Simulation summary

Q: What does PET-MAD-S 1.6 (machine-learned potential) give for the orthorhombic CuLa3 (100) surface (Imm2) (slab thickness = 5.4 Å)?
A: The surface energy σ is 0.9 J m⁻².

Task: estimate the HSEsol result for the (100) surface of ZrTi4 (I4/m) (13.1 Å film) (remark: doubtful: it includes the strain energy of another functional's geometry).
Answer: surface energy σ 1.9 J m⁻²

Task: estimate the PBEsol result for the (11-20) surface of CsSnSb (P63mc) (6.7 Å film).
Answer: surface energy σ 0.3 J m⁻²

Q: What does SevenNet-l3i5 (machine-learned potential) give for the (110) surface of Hf4TiN5 (I4/m) (19.9 Å film)?
A: The surface energy σ is 1.9 J m⁻².

Q: What does LDA give for the rhombohedral Al5As2Sb3 (11-20) surface (R3m) (slab thickness = 4.2 Å) (remark: doubtful: it includes the strain energy of another functional's geometry)?
A: The surface energy σ is 0.6 J m⁻².

Task: estimate the vdW-DF3-opt1 result for the rhombohedral GaRh2Sc4 (0001) surface (R-3m) (slab thickness = 21.8 Å) (remark: doubtful: it includes the strain energy of another functional's geometry).
Answer: surface energy σ 1.2 J m⁻²

Task: estimate the HSE06 result for the (11-20) surface of Mg4Ir2GeSi (P-6m2) (10.5 Å film) (remark: doubtful: it includes the strain energy of another functional's geometry).
Answer: surface energy σ 1.4 J m⁻²

Q: What does r2SCAN+SOC give for the hexagonal Ti4C2AsP (11-20) surface (P-6m2) (slab thickness = 4.7 Å)?
A: The surface energy σ is 2.3 J m⁻².

Q: What does r2SCAN+SOC give for the trigonal BiNa2Cs (10-11) surface (P-3m1) (slab thickness = 8.9 Å) (remark: doubtful: it includes the strain energy of another functional's geometry)?
A: The surface energy σ is 0.3 J m⁻².

Task: estimate the r2SCAN result for the monoclinic Ge2SnTe4 (110) surface (C2/m) (slab thickness = 11.6 Å).
Answer: surface energy σ 0.2 J m⁻²

Task: estimate the PBEsol result for the orthorhombic AlGa2P2Sb (100) surface (Imm2) (slab thickness = 8.0 Å).
Answer: surface energy σ 0.7 J m⁻²

Q: What does PET-OMat-S (machine-learned potential) give for the tetragonal Ga2CaSiN4 (100) surface (I-42m) (slab thickness = 4.9 Å)?
A: The surface energy σ is 1.9 J m⁻².

Q: What does PET-OMat-S (machine-learned potential) give for the tetragonal ZnRu5Ta4 (110) surface (P4/mmm) (slab thickness = 6.7 Å)?
A: The surface energy σ is 2.2 J m⁻².

Task: estimate the PBEsol result for the tetragonal ZrMg (001) surface (P4/nmm) (slab thickness = 9.5 Å).
Answer: surface energy σ 0.9 J m⁻²

Task: estimate the PET-OMat-S (machine-learned potential) result for the rhombohedral NbCrCN (11-20) surface (R3m) (slab thickness = 7.6 Å).
Answer: surface energy σ 2.2 J m⁻²

Q: What does r2SCAN give for the tetragonal Bi2Sc4O (100) surface (I4/mmm) (slab thickness = 10.7 Å)?
A: The surface energy σ is 1.1 J m⁻².